With G0W0@ωB97X-D3(BJ)//ωB97X-D3(BJ), we obtain for gaseous In(vinyl)2 (name: divinylindium) (remark: not checked against measurements) an E_B of occupied level 7 (numbered from the HOMO, degenerate levels grouped) of 13.8 eV, an E_B of occupied level 8 (numbered from the HOMO, degenerate levels grouped) of 14.1 eV, an E_B of occupied level 9 (numbered from the HOMO, degenerate levels grouped) of 15.2 eV, an E_B of occupied level 10 (numbered from the HOMO, degenerate levels grouped) of 15.7 eV, an E_B of occupied level 11 (numbered from the HOMO, degenerate levels grouped) of 18.5 eV and an E_B of occupied level 12 (numbered from the HOMO, degenerate levels grouped) of 18.6 eV.

With r2SCAN, we obtain for Ca_Ga at a perfect a-type screw dislocation in the basal plane in gallium nitride (GaN) in P6_3mc, No. 186 (Burgers vector 1/3⟨11-20⟩, line along ⟨11-20⟩, core structure: shuffle set, in the middle of a six-membered ring, one defect per 12.7 Å of line) (remark: this method missed its lab check in Si) a defect–dislocation interaction energy, attraction counted as positive, Fermi energy 0.16 eV above the valence band edge of 1.97 eV and a defect–dislocation interaction energy, attraction counted as positive, Fermi energy 2.15 eV above the valence band edge of 1.77 eV.

Calculations on a Zn atom (bonded to 4 O; 3.82 Å from the defect) at an O vacancy (charge 0; the missing O was bonded to 2 Ga and 2 Zn; nearest metals Ga at 1.5 Å, Zn at 1.5 Å, Ga at 1.9 Å, Zn at 2.9 Å and Ga at 3.5 Å) in amorphous gallium zinc oxide with an atomic Ga:Zn ratio of 1:2 with HSE06 on r2SCAN geometries (remark: such values missed their lab check; a learned potential made the glass) yield a zinc-67 quadrupolar coupling C_Q of 14.9 MHz.

Calculations on a C atom (bonded to O and 2 F) of gaseous carbonyl fluoride (COF2) (free molecule) with all-electron r2SCAN ΔSCF on r2SCAN+rVV10 geometries yield a C 1s core-level shift with respect to C bound to 4 H atoms in gaseous CH4 of 8.57 eV.

Calculations on a single Co adatom on one layer of pseudomorphic Rh on Cu(111) with RPBE (remark: the same calculation in r2SCAN+rVV10 missed its lab check on metal adatoms; the added element's arrangement is assumed) yield an adsorption energy referenced to the isolated gas-phase atom (negative if bound) of -3.133 eV.

Calculations on an O atom (neighbours Zn at 2.00 Å (which has 4 O), In at 2.13 Å (5 O), In at 2.19 Å (6 O), In at 2.20 Å (5 O)) in amorphous In-Zn oxide (In:Zn = 1:2) (defect-free, quenched sample 4) with r2SCAN ΔSCF (remark: not checked against measurements; a learned potential made the glass) yield a ΔBE(O 1s) relative to the O mean in the defect-free film of 0.22 eV.

With RPBE//rev-vdW-DF2, we obtain for the reaction CH3Cl* → CH3* + Cl* on Hf/N-terminated HfN(100) (remark: not checked against measurements) a ΔE_rxn (species adsorbed separately) of -3.02 eV.

Calculations on In_5 on β-Si3N4(10-10) (4.5 NH2 nm⁻² and 4.5 NH nm⁻²) (lowest-energy structure found, unreacted with the surface) with rev-vdW-DF2 (remark: the same calculation in r2SCAN+rVV10 missed its lab check) yield a cluster binding energy per atom vs. separated adatoms on the surface (positive = bound) of 0.83 eV, an E_b = (E_slab + n E_atom − E_cluster/slab)/n of 1.62 eV and a ΔE of fission into supported clusters of size 3 and 2 of 1.56 eV.

With rev-vdW-DF2, we obtain for the *Ta(CH3)3(NH)Cl2 + *H → *Ta(CH3)2(NH)Cl2 + *CH4 step over N-terminated ε-phase TaN(10-11) (remark: this method missed its lab check; the path may rise further; a lower path, on which other bonds change too, may exist; only an estimate, as no saddle converged) an activation barrier from reactants adsorbed at infinite separation of 1.77 eV.

Calculations on a bilayer of GaSe-type Ga2SSe (Se-Ga-Ga-S from the bottom) on GaSe in AbbA BccB stacking (site letters run upward, cations lowercase and anions uppercase, layers constrained to equal in-plane lattice constants) with HSE06-D3(BJ) on r2SCAN+rVV10 geometries (remark: not checked against measurements) yield a Δφ (electrostatic potential in vacuum, above minus below) of -232.5 mV.

Calculations on the reaction SiClF* → SiF* + Cl* on Si-terminated ZrSi2(021) (axes c < a < b) with harmonic transition-state theory on rev-vdW-DF2 (remark: this method missed its lab check on barriers; the barrier may be too low, as DFT didn't follow the whole path; the saddle is mainly another motion than the bond's breaking) yield a log₁₀ of the forward rate constant k_f (s⁻¹) at 200 °C of 9.7, a log₁₀ of the forward rate constant k_f (s⁻¹) at 300 °C of 10.1, a log₁₀ of the forward rate constant k_f (s⁻¹) at 400 °C of 10.4 and a log10 of the backward rate constant in site⁻¹ s⁻¹ at 300 °C and unit coverages of 3.6.

Calculations on SiH2OCH(CH3)2* → SiHOCH(CH3)2* + H* on the Si/Ti-terminated C54-TiSi2(131) surface (lattice parameters a < b < c) with rev-vdW-DF2 (remark: not checked against measurements) yield a ΔE_rxn (species adsorbed separately) of 0.08 eV.